Ge7Si (space group P3m1) (ε_[11-20] = -1.5%, uniaxial) was studied in DFT-PBEsol, where its average transverse strain equals 0.304 %.